Within HISS, interstitial O near the a-SiO2/a-InGaZnO4 interface (model 2) (in InGaZnO4 (amorphous), d = 4.0 Å from interface 2, bonded neighbours 2 In + 1 Zn and 2 In + 1 Zn in charge states +2 and -2, respectively) (remark: one site in one model; shallow levels aren't counted; the defect moves or rebonds away from this site) is found to have a stable charge with the Fermi level at the VBM of amorphous InGaZnO4 of 2 e and a stable charge with the Fermi level at the CBM of amorphous InGaZnO4 of -2 e.

N-on-O substitutional defect near the amorphous Al2O3/amorphous InGaZnO4 heterointerface (site with 2 Al and 2 In neighbors in amorphous Al2O3, 0.4 Å away from interface 2) was studied in HSE06 (remark: one site in one model; shallow levels aren't counted; includes a wider rearrangement of the stack; a more oxidized form may be more stable), where its stable charge with the Fermi level at the VBM of amorphous InGaZnO4 equals 5 e and its stable charge with the Fermi level at the CBM of amorphous InGaZnO4 equals -1 e.

In-on-Hf substitutional defect near the amorphous HfO2/amorphous InGaZnO4 heterointerface (at a depth of 1.5 Å in amorphous HfO2 from interface 1, 6-fold coordinated by O) was studied in HISS (remark: one site in one model; shallow levels aren't counted; includes a wider rearrangement of the stack), where its stable charge with the Fermi level at the VBM of amorphous InGaZnO4 equals 1 e and its stable charge with the Fermi level at the CBM of amorphous InGaZnO4 equals -1 e.